DFT results

migration of atomic boron into the Mo(321) stepped surface, B at 1.8 at./nm², from its strongest binding site on the surface to its strongest within 2.15 Å below it by RPBE + harmonic transition-state theory on rescaled rev-vdW-DF2 geometries and vibrations (remark: not checked against measurements) → log10 k (k in s⁻¹) at 200 °C -8.7, log10 k (k in s⁻¹) at 300 °C -5.0, log10 k (k in s⁻¹) at 400 °C -2.3
amorphous indium-zinc oxide (1:1 In:Zn), In atom (bonded to 5 O; to 6 O without the defect; 2.57 Å from the defect) at an O vacancy (charge +2; the missing O was bonded to 1 In and 3 Zn; nearest metals Zn at 2.0 Å, Zn at 2.2 Å, Zn at 2.5 Å, In at 2.6 Å and Zn at 3.4 Å) by r2SCAN (remark: not checked against measurements; a learned potential made the glass; without the cell's charged background, about 0.2 eV higher per unit of positive charge; with the core hole its sign may differ) → In 1s binding energy shift in the initial-state approximation, relative to the In mean in the pristine film 0.14 eV, initial-state In 1s core-level shift (CLS) from the same atom's binding energy in the pristine structure -0.11 eV
isolated system of one neutral aluminum atom and one neutral palladium atom, different orbitals for different spins, lowest state found by scalar-relativistic r2SCAN → net number of unpaired spins at a separation of 1.8 Å 1, net number of unpaired spins at a separation of 2 Å 1
β-silicon nitride [P63/m, #176], sulfur on the nitrogen site, N site at Wyckoff 2c (3-fold axis), q = +1, without phonon–carrier scattering, defect density 1e20 cm⁻³ by HSE06 (partly with r2SCAN force constants) + T-matrix and Boltzmann transport (remark: the same calculation in r2SCAN missed its lab check on dopants that give free carriers; the defect's scattering is probably a little low; this method makes the pure crystal's conductivity far too high) → average phonon-defect relaxation rate 1/τ at 2 THz, force-constant change only 0.14 ns⁻¹, average phonon-defect relaxation rate 1/τ at 3 THz, force-constant change only 1.6 ns⁻¹, average phonon-defect relaxation rate 1/τ at 4 THz, force-constant change only 2.9 ns⁻¹, average phonon-defect relaxation rate 1/τ at 6 THz, force-constant change only 110 ns⁻¹, average phonon-defect relaxation rate 1/τ at 8 THz, force-constant change only 96 ns⁻¹, average phonon-defect relaxation rate 1/τ at 12 THz, force-constant change only 72 ns⁻¹
OH-terminated m-HfO2(-111) (terminal OH: 2.3 nm⁻², bridging OH: 2.3 nm⁻²), surface O atom (bonded to 2 Hf, and to Hf of the adsorbate; 0.7 Å below the adsorbate-free surface's top heavy atom) beside the adsorbed product of the step (O)2Hf(C5H5)(NMe2)* + H2O → (O)2Hf(C5H5)(OH)* + HNMe2 (earlier: HfCp(NMe2)3 binds at O-H and loses NMe2 as HNMe2, then the grafted group loses NMe2 as HNMe2 to another O-H), adsorbed at an areal density of 0.76/nm² by r2SCAN on r2SCAN+rVV10 geometries (remark: the product may have lower forms) → initial-state Bader charge of O (no core hole) -1.30 e, O Bader charge (core-hole state, incl. hole charge) -0.79 e
reaction BC* → B* + C* on Al-terminated θ-CuAl2(001) by optB88-vdW//rev-vdW-DF2 (remark: not checked against measurements) → reaction energy at infinite separation of the adsorbed species 0.59 eV
the reaction Al(MeCp)(CH3)* → Al(CH3)* + (MeCp)* on Al/Sc-terminated Al3Sc(111) by RPBE//rev-vdW-DF2 (remark: this method puts whole depositions too far uphill) → reaction energy at infinite separation of the adsorbed species -0.92 eV
gas-phase reaction ZnMe(CF3) → Zn(CF3) + Me by PBE0-D3(BJ) (remark: the same calculation in ωB97M-V missed its lab check) → enthalpy of bond dissociation at 298 K 298.7 kJ/mol, entropy change of the reaction at 298 K and 1 bar 149 J/(mol K)
otherwise H-passivated Si(001)-(2×1) surface, band of the rock of SiH3 bonded to Si (2 modes per cell) at the reacting site after the step Si2H6(g) → Si2H5* + H* (at the two atoms of one dimer (bare Si and bare Ge)), cell area 2.4 nm² by PBEsol (remark: the product may have lower forms) → intensity-weighted band center in the harmonic approximation 476 cm-1
amorphous hydrogenated silicon carbonitride (a-SiCN:H) containing 21 at.% hydrogen (Si46N32C26H28 model), one CH4 molecule, bottleneck in one amorphous cell, ringed by 8 Si, 4 C and 4 N atoms, centred 1.51 Å from the closest atom of the unperturbed matrix, shortest contact d(H–H) = 1.81 Å by r2SCAN+rVV10 (remark: not checked against measurements; the glass is a bond-switching model; for the intact gas, which may also react with the glass) → percolation barrier for permeation through the glass, measured from the free gas 2.44 eV, percolation barrier for diffusion through the glass, measured from the deepest site 2.85 eV, zero-point vibrational energy correction to the permeation barrier height 0.14 eV
a-InGaZnO (In:Ga:Zn = 1:3:6), In atom (neighbours O at 2.06, 2.07, 2.13, 2.28 and 2.62 Å; nearest metal Zn at 3.10 Å; 2.89 Å from the defect) at interstitial H (charge +1; as a hydroxyl; nearest metals Zn at 2.4 Å, Zn at 2.5 Å, Zn at 2.7 Å, Ga at 2.9 Å and In at 2.9 Å) by r2SCAN ΔSCF (remark: not checked against measurements; a learned potential made the glass; without the cell's charged background, about 0.2 eV higher per unit of positive charge) → ΔEB(In 3d) with respect to the pristine-film In average 0.67 eV
the gas-phase dissociation CClI2 → CClI + I by PBE0-D3(BJ)//ωB97X-D3(BJ) (remark: not checked against measurements) → bond cleavage energy at 0 K 2.00 eV